Computed values

| Formula | Symmetry | System | Theory | Remark | Result |
|---|---|---|---|---|---|
| Sc-Cu-Al compound Sc₂CuAl | P4/mmm | - | PET-OMat-S (machine-learned potential) | - | formation energy -0.37 eV/atom |
| BeCd₃Se₂Te₂ | Pmm2 | in the unit cell of BeHg₃Se₂Te₂ | HSE12s | - | computed band gap 1.53 eV |
| vacancy-ordered double perovskite Cs2HfBr6 | Fm-3m | - | DD-r²SCANH+SOC | - | computed band gap 5.81 eV |
| TiVSn₂O₈ (titanium vanadium tin oxide) | Immm | - | GGA-PBEsol | - | transverse speed of sound in a polycrystal 4.193 km/s; elastic Debye temperature 624.9 K |
| Pb4S2SeTe | P4mm | - | HSE | - | volume 29.9 Å³/atom |
| ordered Ba₀.₂₅Ca₀.₇₅S | Cmmm | - | HSE | - | computed band gap 3.20 eV |
| CuPt-ordered GaAs₀.₅Sb₀.₅ | - | +3% isotropic strain within the (0001) plane | r²SCAN | - | energy relative to the unstrained cell 18.65 meV/atom; mean in-plane stress, positive in tension 3.646 GPa |
| TaCoGe (tantalum cobalt germanide) | P6₃mc | - | optB86b-vdW | - | formation energy -0.40 eV/atom |
| AsPTe₃ | P2/m | - | r²SCAN+D3(BJ) | - | volume 27.1 Å³/atom |
| ordered AlAs₀.₅Sb₀.₅ | P4̄m2 | +2.4% isotropic strain within the (001) plane | PET-OMAD-S (machine-learned potential) | without LO-TO splitting | highest zone-center phonon 335 cm-1 |
| LaIn₄AgS₈ (lanthanum indium silver sulfide) | R3m | - | r²SCAN | - | formation energy -0.98 eV/atom |
| Al₃As₂Sb | I4̄m2 | - | GGA-PBEsol | - | hole mass (harmonic mean over directions) 0.207 m_e; shear modulus (Hill average) 34.91 GPa; Young's modulus (Hill average) 88.83 GPa; elastic constant C11 118.9 GPa; elastic constant C12 27.60 GPa |
| Sn₂TiSe₄S₂ | C2/m | - | DFT-LDA | - | density of states within about 0.2 eV of the Fermi level 0.231 states/eV per atom |
| Fe-Ru-Zn compound Fe₂RuZn₃ | P4/mmm | in the unit cell of Fe₂RuAl₃ | SevenNet-l3i5 (machine-learned potential) | without LO-TO splitting | highest zone-center phonon 282 cm-1 |
| AgGa₄AlTe₈ (silver gallium aluminum telluride) | P4̄2m | - | GGA-PBEsol | - | bulk modulus 33 GPa |
| CdY₂PbO₆ (cadmium yttrium lead oxide) | R3 | in the unit cell of CdBi₂PbO₆ | GGA-PBEsol | - | lowest optical phonon at the zone centre (negative if imaginary) 81.94 cm⁻¹ |